According to GGA-PBEsol, a F_O center in Ba₂SrRuO₆ (barium strontium ruthenium oxide) [R3̄, no. 148] (1 in 18) (remark: not the ground state) has a N(E) within ~0.4 eV of E_F of 0.364 states/eV per atom, a spin polarization ratio near the Fermi energy of 80.16 %, a M_tot per cell of 6.998 μ_B and a largest local spin magnetic moment μ_spin of 1.271 μ_B.

According to PET-MAD-S 1.6 (machine-learned potential), the (100) surface of MgAuZn2 [I4/mmm] (6.0 Å film) has a surface energy γ of 1.13 J m-2.

According to LDA, the (100) surface of Ti2VSi2 [P4/mbm] (6.4 Å film) has a net magnetization of 0.00 μB per atom.

According to HISS, the (100) surface of InGa3 [I4/mmm] (6.1 Å film) has a vacuum work function of 4.30 eV.